Simulation summary

formula, space group, system, method, remark, result
amorphous SiO2 with 4.1 OH per nm², -, "reaction [C4H10O3P]* + Mo(cht)(CO)3 → [C4H10O3P]Mo(cht)(CO)2* + CO (Mo(cht)(CO)3 = tricarbonyl(cycloheptatriene)molybdenum) at a full inhibitor layer of butylphosphonic acid (bound by BuPO3H2 + OH* → PC4H10O3* + H2O; 3.4 per nm²), less one molecule per cell,, 1.45 nm² cell, gas at 10 Pa", transition-state theory on optB88-vdW//r2SCAN+rVV10, not checked against measurements; an unconfirmed saddle; one patch of a glass that a learned potential made; the separated products may be too high; the slab has a lower form; with estimated vibrations, "base-10 logarithm of the per-site net rate in s⁻¹ at 150 °C, assuming no competing reactions -5.1; base-10 logarithm of the per-site net rate in s⁻¹ at 250 °C, assuming no competing reactions -4.3; base-10 logarithm of the per-site net rate in s⁻¹ at 350 °C, assuming no competing reactions -3.7"
gaseous HfO(OH)2⁻, -, "doublet, anion of: dihydroxooxohafnium", ωB97X-D3(BJ), -, zero-point energy 0.747 eV; minimum harmonic frequency ω_min 132 cm⁻¹; maximum harmonic vibrational wavenumber 3947 cm⁻¹
O-Ru(EtCp)* on amorphous TiO₂ (4.1 OH nm⁻²) formed from Ru(EtCp)2 and O-H* by EtCpH elimination, -, "reaction Ru(EtCp)* + H2 → RuH(EtCp)* + H* (with that H on an atom that held the fragment), in-plane cell area 1.46 nm²", r2SCAN+rVV10, one patch of a glass that a learned potential made, newly formed H-O bond length in the product 0.96 Å; newly formed Ru-H bond length in the product 1.66 Å
β-Si3N4(0001) with 6.0 NH2 and 6.0 NH per nm², -, "band of the scissor of NH2 bonded to Si (3 modes per cell) at the reacting site before the step N-H* + HfCp(NMe2)3 → N-Hf(C5H5)(NMe2)2* + HNMe2, 1.5 nm² cell", DFT (PBEsol), such values missed their lab check in r2SCAN+rVV10, intensity-weighted mean harmonic frequency 1442 cm⁻¹
pristine Si₀.₅Ge₀.₅(100) with buckled dimers in a p(2×2) arrangement, -, "N atom (bonded to 2 C, and to Si of the surface) of intact adsorbed pyridine, areal coverage of 0.82 per square nanometer", r2SCAN ΔSCF on r2SCAN+rVV10 geometries, "one random arrangement of the alloy; less sure, as electrons probably drifted into a level that the hole pulls down", "N 1s core-level binding energy (CLBE, from the surface's pre-adsorption vacuum level, aligned to one measured peak) 405.34 eV"
H-covered 4H-SiC(0001) with one adatom bound to each topmost Si, -, "etch step (*C)3SiH + HF(g) + H2O(g) → (*C)3SiF + H2(g) + H2O(g) (HF replacing H, with H2O as the proton's relay), A_cell = 0.98 nm²", HSE06-D3(BJ)//r2SCAN+rVV10 with a ωB97M-V cluster correction, not checked against measurements; on the hexagonally stacked one of this polytype's two terraces, pre-reaction coadsorption energy of the two molecules (negative values indicate binding) -0.61 eV; overall reaction energy (isolated reactants to isolated products) -1.29 eV; reaction energy before product desorption (relative to isolated reactants) -1.54 eV; desorption energy E_des of both gas-phase products 0.25 eV
low-density a-InGaZnO₄ model with ρ = 5.24 g·cm⁻³, -, "Ga atom (bonded to 4 O at 1.81 to 1.90 Å), defect-free, melt-quenched sample 5", r2SCAN meta-GGA, such values missed their lab check; a learned potential made the glass, C_Q(⁷¹Ga) -21.6 MHz; quadrupolar asymmetry 0.24
Ru solute at the Σ5 (310)[001] STGB in bcc Mo, -, "substitutional at Mo site, 1.27 solute atoms/nm²", r2SCAN meta-GGA, -, "min. Ru-Mo interatomic distance, d_min 2.50 Å; Q_Bader of solute Ru -0.82 e; dilation normal to the GB plane relative to the clean GB -0.02 Å"
interstitial N atom just below the stepped (211) surface of iridium, -, "energetically most favourable site 2.15–4.3 Å into the slab, at 1.4 N atoms per square nanometre", r2SCAN+rVV10 on rescaled rev-vdW-DF2 geometries, the same calculation in rev-vdW-DF2 missed its lab check on pure metals, solution energy of nitrogen with respect to gaseous NH₃ less 3/2 H₂ (exothermic negative) 3.69 eV; energy relative to the N adatom 3.42 eV
SiCl₂F₂_ads → SiCl₂F_ads + F_ads on silicon-terminated tetragonal WSi₂(112), -, -, optB88-vdW//rev-vdW-DF2, not checked against measurements, Δ_rE for separately adsorbed species -1.19 eV
an isolated pair of neutral Rb and Pb atoms, -, "lowest electronic state found, relative to the separate atoms", scalar-relativistic r2SCAN, not checked against measurements, interatomic potential energy U(r) at r = 0.8 Å 705.0 eV; interatomic potential energy U(r) at r = 0.9 Å 438.0 eV; interatomic potential energy U(r) at r = 1 Å 279.4 eV
C, Fd-3m, "decohesion at a (111) layer of interstitial hydrogen atoms, hydrogen sheet concentration 18.24/nm², equivalent to 1 in each primitive planar cell, neutral supercell, to be split at an interlayer distance of 1.54 Å, H in the still intact crystal", r2SCAN meta-GGA, the guests by themselves already part the crystal, Bader charge on H 0.02 e; closest H-C contact 1.103 Å; atomic magnetic moment of hydrogen 0.00 μB; expansion perpendicular to the sheet 2.24 Å
"e + SiCl₃(OH) → Cl + SiCl₂(OH)+ + 2e (dissociative ionization, gas phase)", -, -, CCSD(T)//ωB97X-D3(BJ), not checked against measurements, thermochemical threshold E_th(0 K) 12.29 eV
gas-phase reaction Si(vinyl)Cl3 → SiHCl3 + C2H2, -, -, transition-state theory on CCSD(T)//PBE0-D3(BJ), not checked against measurements, "common logarithm of the unimolecular rate coefficient in the high-pressure limit (s⁻¹), 200 °C -29.6; common logarithm of the unimolecular rate coefficient in the high-pressure limit (s⁻¹), 300 °C -22.1; common logarithm of the unimolecular rate coefficient in the high-pressure limit (s⁻¹), 400 °C -16.8"
amorphous Al₂O₃ with 7.2 OH/nm², -, "reaction Mo(CO)6 → Mo(CO)5* + CO at a full inhibitor layer of acetic acid (bound by AcOH + OH* → C2H3O2* + H2O; 5.4 per nm²), in-plane cell area 1.11 nm²", r2SCAN+rVV10, "not checked against measurements; a surface atom is drawn up, over an unknown barrier; an unconfirmed saddle; one patch of a glass that a learned potential made; the reference layer relaxed to a lower form; the slab has a lower form", energy of the transition state with respect to the separated reactants 2.05 eV; ΔE‡ (from the adsorbed state) 2.62 eV
"o-HfO₂ (Pca2₁, polar)", -, "(111)-oriented film, ε = +1% (biaxial), monodomain, x1 along the long cell axis, x3 along P referenced to fluorite", r2SCAN+rVV10, not checked against measurements, elastic modulus C44 96 GPa; elastic modulus C55 92 GPa; elastic modulus C66 135 GPa
surface-bound HCN on aluminum-terminated θ-CuAl₂(001), -, -, detailed balance with unit sticking on r2SCAN+rVV10//rev-vdW-DF2, the same calculation in rev-vdW-DF2 missed its lab check on binding energies; the surface itself rearranges, common logarithm of the desorption rate coefficient k_des in s⁻¹ at 200 °C -0.8; common logarithm of the desorption rate coefficient k_des in s⁻¹ at 300 °C 2.4; common logarithm of the desorption rate coefficient k_des in s⁻¹ at 400 °C 4.5
two-atom system of uncharged F and Pt in free space, -, "head-on impact, CM-frame energies, lowest electronic state obtained", scalar-relativistic CCSD(T), not checked against measurements, r_min at 1000 eV 0.507 Å; r_min at 3000 eV 0.3453 Å
reaction H2* → 2 H* on Ru(0001) precovered with 2.0 tmm per nm², -, "1.02 nm² cell, tmm: trimethylenemethane", rev-vdW-DF2, -, "TS bond distance of the cleaving H–H bond 1.11 Å; magnitude of the imaginary vibrational wavenumber at the saddle point, slab kept rigid 620 cm⁻¹; q_ads(TS), net Bader charge -0.14 e"
5-layer stack of WS2 in AbA BcB CbC AcA CaC stacking, -, "site order: bottom to top, uppercase = anion", optB86b-vdW, not checked against measurements, vdW gap d_vdW between layers 1 and 2 from the bottom (atomic plane to atomic plane) 3.067 Å; vdW gap d_vdW between layers 2 and 3 from the bottom (atomic plane to atomic plane) 3.073 Å; vdW gap d_vdW between layers 3 and 4 from the bottom (atomic plane to atomic plane) 3.066 Å; vdW gap d_vdW between layers 4 and 5 from the bottom (atomic plane to atomic plane) 3.075 Å
"silicon (100) (clean p(2×2) buckled-dimer starting surface, added chlorine coverage 10.2 nm⁻²)", -, "one impact of a neutral 25 eV Ar atom, perpendicular impact on a slab at 0 K, lateral offsets of 1.95 Å from Cl lying 1.1 Å below the uppermost host atom and 1.75 Å from Si lying 4.3 Å below it, depth negative above that atom", r2SCAN molecular dynamics, "one trajectory, not a mean", kinetic energy (KE) of the substrate atoms at a simulation time of 1.2 fs 0.00 eV; kinetic energy (KE) of the substrate atoms at a simulation time of 7.1 fs 0.00 eV; kinetic energy (KE) of the substrate atoms at a simulation time of 13 fs 0.00 eV; kinetic energy (KE) of the substrate atoms at a simulation time of 19.1 fs 0.08 eV; kinetic energy (KE) of the substrate atoms at a simulation time of 25.5 fs 0.74 eV; kinetic energy (KE) of the substrate atoms at a simulation time of 32.4 fs 2.33 eV
Al in place of one Si atom 5.4 Å below the Si-terminated C49-TiSi2(021) surface, -, axes a < c < b, BEEF-vdW on rescaled rev-vdW-DF2 geometries, the same calculation in rev-vdW-DF2 missed its lab check on pure metals; the real surface would probably be partly covered by its own adatoms, Al_Si defect formation energy with chemical potentials from solid Al and solid Si 0.32 eV
"clean Si(001)-2x1, Ge top layer", -, "reaction Ga (second layer) + Ge (top layer) → Ga (top layer) + Ge (second layer) (direct exchange between the top two layers; the two bonded atoms swap places directly, with no adatom or vacancy to help), in-plane supercell area 2.36 nm²", rev-vdW-DF2//r2SCAN+rVV10, not checked against measurements, "reaction barrier starting from an intermediate, E_act 0.71 eV; activation energy for the back reaction 1.30 eV"
the aqueous equilibrium [Si(C3H2O4)(OH)3]⁻ + H2O ⇌ [Si(C3H2O4)(OH)4]²⁻ + H⁺, -, "ligand, in any protonation state: malonate", ωB97M-V/SMD//B3LYP-D4 with no outer waters and a literature proton hydration energy, this method missed its lab check; the method's mean absolute error on like measurements is 4.1 log units, acid dissociation exponent at 25 °C 7.7; standard Gibbs free energy of reaction at 25 °C 43.8 kJ mol⁻¹